Calculated properties

r2SCAN + SOC + Boltzmann transport predicts that GaPdLi2 [F-43m] (remark: the same calculation in r2SCAN missed its lab check) has an intrinsic (phonon-limited) resistivity ρ at 295 K of 8.74 uOhm cm, an intrinsic (phonon-limited) resistivity ρ at 373 K of 11.3 uOhm cm and an intrinsic (phonon-limited) resistivity ρ at 673 K of 21.0 uOhm cm. PBEsol + Boltzmann transport with electron-phonon scattering gives Ga2La [P6/mmm] (remark: the same calculation in r2SCAN missed its lab check; the lattice has imaginary phonons at 295 K in one or more functionals; the phonons aren't converged) a phonon-limited electrical resistivity along a at 295 K of 46.2 uOhm cm, a c-axis phonon-limited resistivity at 295 K of 100 uOhm cm, a 295 K lattice-scattering resistivity ρph (harmonic mean over the three principal axes) of 56.3 uOhm cm and an EMFP at 295 K (ρλ product / phonon-limited resistivity) of 2.94 nm. PBEsol + Boltzmann transport with electron-phonon scattering gives Sn2Ir [Fm-3m] (remark: the same calculation in r2SCAN missed its lab check) an intrinsic (phonon-limited) resistivity ρ at 295 K of 15.7 uOhm cm and an EMFP at 295 K (ρλ product / phonon-limited resistivity) of 7.32 nm. RPBE + Boltzmann transport predicts that ε-SnCu3 [Pmmn] (with the a axis shorter than b) (remark: the same calculation in r2SCAN missed its lab check) has a phonon-limited electrical resistivity along a at 295 K of 6.54 uOhm cm, a phonon-limited electrical resistivity along b at 295 K of 7.55 uOhm cm, a c-axis phonon-limited resistivity at 295 K of 8.15 uOhm cm and a phonon-limited electrical resistivity at 295 K, averaged over directions of 7.35 uOhm cm. RPBE + Boltzmann transport with electron-phonon scattering gives AuCu3-type Sn3Y (remark: the same calculation in r2SCAN missed its lab check; the phonons aren't converged) an intrinsic (phonon-limited) resistivity ρ at 295 K of 26.1 uOhm cm and an EMFP at 295 K (ρλ product / phonon-limited resistivity) of 3.69 nm. r2SCAN + Boltzmann transport with electron-phonon scattering predicts that ReTi [Pm-3m] (remark: this method missed its lab check) has an intrinsic (phonon-limited) resistivity ρ at 295 K of 6.56 uOhm cm and an EMFP at 295 K (ρλ product / phonon-limited resistivity) of 9.55 nm. PBEsol + Boltzmann transport gives C49 HfSi2 [Cmcm] (remark: the same calculation in r2SCAN missed its lab check) a phonon-limited electrical resistivity along a at 295 K of 13.4 uOhm cm, a phonon-limited electrical resistivity along b at 295 K of 33.3 uOhm cm, a c-axis phonon-limited resistivity at 295 K of 11.3 uOhm cm and a phonon-limited electrical resistivity at 295 K, averaged over directions of 15.5 uOhm cm. r2SCAN + SOC + Boltzmann transport gives δ-AuSn [P63/mmc] (remark: the same calculation in r2SCAN missed its lab check) a phonon-limited electrical resistivity along a at 295 K of 11.6 uOhm cm, a c-axis phonon-limited resistivity at 295 K of 16.2 uOhm cm and a phonon-limited electrical resistivity at 295 K, averaged over directions of 12.8 uOhm cm. r2SCAN + Boltzmann transport predicts that B2 RuAl [Pm-3m] (remark: this method missed its lab check) has an intrinsic (phonon-limited) resistivity ρ at 295 K of 6.68 uOhm cm, an intrinsic (phonon-limited) resistivity ρ at 373 K of 8.65 uOhm cm and an intrinsic (phonon-limited) resistivity ρ at 673 K of 16.1 uOhm cm. PBEsol + Boltzmann transport predicts that CuS2 [Pnnm] (remark: the same calculation in r2SCAN missed its lab check) has a phonon-limited electrical resistivity along a at 295 K of 15.3 uOhm cm, a phonon-limited electrical resistivity along b at 295 K of 23.1 uOhm cm, a c-axis phonon-limited resistivity at 295 K of 21.4 uOhm cm and a phonon-limited electrical resistivity at 295 K, averaged over directions of 19.3 uOhm cm. RPBE + Boltzmann transport with electron-phonon scattering predicts that hexagonal close-packed Pb (remark: the phonons aren't converged) has a phonon-limited electrical resistivity along a at 295 K of 25.2 uOhm cm, a c-axis phonon-limited resistivity at 295 K of 22.2 uOhm cm, a 295 K lattice-scattering resistivity ρph (harmonic mean over the three principal axes) of 24.1 uOhm cm and an EMFP at 295 K (ρλ product / phonon-limited resistivity) of 3.77 nm. PBEsol + Boltzmann transport gives A15 Mo3Ge [Pm-3n] (remark: the same calculation in r2SCAN missed its lab check) an intrinsic (phonon-limited) resistivity ρ at 295 K of 14.7 uOhm cm, an intrinsic (phonon-limited) resistivity ρ at 373 K of 19.0 uOhm cm and an intrinsic (phonon-limited) resistivity ρ at 673 K of 35.2 uOhm cm. PBEsol + Boltzmann transport with electron-phonon scattering gives MoPt2-type Ni2V (axes a < b < c) (remark: the same calculation in r2SCAN missed its lab check) a phonon-limited electrical resistivity along a at 295 K of 9.02 uOhm cm, a phonon-limited electrical resistivity along b at 295 K of 12.2 uOhm cm, a c-axis phonon-limited resistivity at 295 K of 38.1 uOhm cm, a 295 K lattice-scattering resistivity ρph (harmonic mean over the three principal axes) of 13.7 uOhm cm and an EMFP at 295 K (ρλ product / phonon-limited resistivity) of 4.88 nm. RPBE + Boltzmann transport with electron-phonon scattering predicts that silver subfluoride (Ag2F) [P-3m1] (remark: the same calculation in r2SCAN missed its lab check) has a phonon-limited electrical resistivity along a at 295 K of 21.4 uOhm cm, a c-axis phonon-limited resistivity at 295 K of 153 uOhm cm, a 295 K lattice-scattering resistivity ρph (harmonic mean over the three principal axes) of 30.0 uOhm cm and an EMFP at 295 K (ρλ product / phonon-limited resistivity) of 7.89 nm. RPBE + Boltzmann transport with electron-phonon scattering predicts that L12 AlZr3 (remark: the same calculation in r2SCAN missed its lab check) has an intrinsic (phonon-limited) resistivity ρ at 295 K of 34.8 uOhm cm and an EMFP at 295 K (ρλ product / phonon-limited resistivity) of 4.29 nm. PBEsol + Boltzmann transport with electron-phonon scattering predicts that tetragonal PdO [P42/mmc] (remark: the same calculation in r2SCAN missed its lab check; it has a gap, or nearly one, in some functional, so may be no metal) has a phonon-limited electrical resistivity along a at 295 K of 18.3 uOhm cm, a c-axis phonon-limited resistivity at 295 K of 40.2 uOhm cm, a 295 K lattice-scattering resistivity ρph (harmonic mean over the three principal axes) of 22.4 uOhm cm and an EMFP at 295 K (ρλ product / phonon-limited resistivity) of 20.2 nm. RPBE + Boltzmann transport gives L21 AlScAu2 (remark: the same calculation in r2SCAN missed its lab check; the phonons aren't converged; the lattice has imaginary phonons at 295 K in one or more functionals; the mean free path is too short for Boltzmann transport to be reliable) an intrinsic (phonon-limited) resistivity ρ at 295 K of 33.4 uOhm cm, an intrinsic (phonon-limited) resistivity ρ at 373 K of 41.8 uOhm cm and an intrinsic (phonon-limited) resistivity ρ at 673 K of 71.4 uOhm cm. r2SCAN + Boltzmann transport with electron-phonon scattering gives CoMo2B2 [Immm] (axes a < b < c) (remark: this method missed its lab check) a phonon-limited electrical resistivity along a at 295 K of 20.3 uOhm cm, a phonon-limited electrical resistivity along b at 295 K of 15.9 uOhm cm, a c-axis phonon-limited resistivity at 295 K of 26.9 uOhm cm, a 295 K lattice-scattering resistivity ρph (harmonic mean over the three principal axes) of 20.1 uOhm cm and an EMFP at 295 K (ρλ product / phonon-limited resistivity) of 5.20 nm. r2SCAN + Boltzmann transport with electron-phonon scattering gives L12 Pt3Sc (remark: this method missed its lab check) an intrinsic (phonon-limited) resistivity ρ at 295 K of 16.0 uOhm cm and an EMFP at 295 K (ρλ product / phonon-limited resistivity) of 6.34 nm. r2SCAN + Boltzmann transport gives CoW2B2 [Immm] (remark: this method missed its lab check) a phonon-limited electrical resistivity along a at 295 K of 17.9 uOhm cm, a phonon-limited electrical resistivity along b at 295 K of 13.5 uOhm cm, a c-axis phonon-limited resistivity at 295 K of 24.9 uOhm cm and a phonon-limited electrical resistivity at 295 K, averaged over directions of 17.7 uOhm cm. r2SCAN + Boltzmann transport with electron-phonon scattering predicts that MgIn3 [Pm-3m] (remark: this method missed its lab check) has an intrinsic (phonon-limited) resistivity ρ at 295 K of 8.05 uOhm cm and an EMFP at 295 K (ρλ product / phonon-limited resistivity) of 12.0 nm. PBEsol + Boltzmann transport gives Ta [Im-3m] (remark: the mean free path is too short for Boltzmann transport to be reliable) an intrinsic (phonon-limited) resistivity ρ at 295 K of 12.1 uOhm cm, an intrinsic (phonon-limited) resistivity ρ at 373 K of 15.5 uOhm cm and an intrinsic (phonon-limited) resistivity ρ at 673 K of 28.3 uOhm cm. r2SCAN + SOC + Boltzmann transport predicts that NiAs-type CuSn [P63/mmc] (remark: the same calculation in r2SCAN missed its lab check) has a phonon-limited electrical resistivity along a at 295 K of 5.53 uOhm cm, a c-axis phonon-limited resistivity at 295 K of 7.34 uOhm cm and a phonon-limited electrical resistivity at 295 K, averaged over directions of 6.03 uOhm cm. r2SCAN + SOC + Boltzmann transport gives antifluorite Ir2P (remark: the same calculation in r2SCAN missed its lab check; the lattice has imaginary phonons at 295 K in one or more functionals) an intrinsic (phonon-limited) resistivity ρ at 295 K of 4.96 uOhm cm, an intrinsic (phonon-limited) resistivity ρ at 373 K of 6.44 uOhm cm and an intrinsic (phonon-limited) resistivity ρ at 673 K of 12.0 uOhm cm. r2SCAN + Boltzmann transport gives B19 IrW [Pmma] (remark: this method missed its lab check) a phonon-limited electrical resistivity along a at 295 K of 11.7 uOhm cm, a phonon-limited electrical resistivity along b at 295 K of 11.6 uOhm cm, a c-axis phonon-limited resistivity at 295 K of 11.6 uOhm cm and a phonon-limited electrical resistivity at 295 K, averaged over directions of 11.6 uOhm cm. r2SCAN + Boltzmann transport with electron-phonon scattering gives rock-salt ZrN [Fm-3m] (remark: this method missed its lab check; the phonons aren't converged) an intrinsic (phonon-limited) resistivity ρ at 295 K of 14.2 uOhm cm and an EMFP at 295 K (ρλ product / phonon-limited resistivity) of 4.70 nm. r2SCAN + SOC + Boltzmann transport gives rock-salt TaC [Fm-3m] (remark: the same calculation in r2SCAN missed its lab check; the phonons aren't converged; the mean free path is too short for Boltzmann transport to be reliable) an intrinsic (phonon-limited) resistivity ρ at 295 K of 22.2 uOhm cm, an intrinsic (phonon-limited) resistivity ρ at 373 K of 28.6 uOhm cm and an intrinsic (phonon-limited) resistivity ρ at 673 K of 51.1 uOhm cm. RPBE + Boltzmann transport with electron-phonon scattering predicts that rock-salt LaSe [Fm-3m] (remark: the same calculation in r2SCAN missed its lab check; without dispersion, so weakly bound layers or chains may lie too far apart) has an intrinsic (phonon-limited) resistivity ρ at 295 K of 25.4 uOhm cm and an EMFP at 295 K (ρλ product / phonon-limited resistivity) of 4.92 nm. r2SCAN + Boltzmann transport with electron-phonon scattering predicts that AlAu [P21/m] (axes b < a < c) (remark: this method missed its lab check) has a 295 K lattice-scattering resistivity ρph (harmonic mean over the three principal axes) of 12.1 uOhm cm and an EMFP at 295 K (ρλ product / phonon-limited resistivity) of 11.0 nm. RPBE + Boltzmann transport gives Ni2CaP2 [I4/mmm] (remark: the same calculation in r2SCAN missed its lab check) a phonon-limited electrical resistivity along a at 295 K of 19.3 uOhm cm, a c-axis phonon-limited resistivity at 295 K of 9.97 uOhm cm and a phonon-limited electrical resistivity at 295 K, averaged over directions of 14.7 uOhm cm. RPBE + Boltzmann transport predicts that L12 Al3Lu [Pm-3m] (remark: the same calculation in r2SCAN missed its lab check) has an intrinsic (phonon-limited) resistivity ρ at 295 K of 9.11 uOhm cm, an intrinsic (phonon-limited) resistivity ρ at 373 K of 11.8 uOhm cm and an intrinsic (phonon-limited) resistivity ρ at 673 K of 21.5 uOhm cm. r2SCAN + Boltzmann transport gives GaAuLi2 [F-43m] (remark: this method missed its lab check) an intrinsic (phonon-limited) resistivity ρ at 295 K of 8.52 uOhm cm, an intrinsic (phonon-limited) resistivity ρ at 373 K of 11.0 uOhm cm and an intrinsic (phonon-limited) resistivity ρ at 673 K of 20.4 uOhm cm.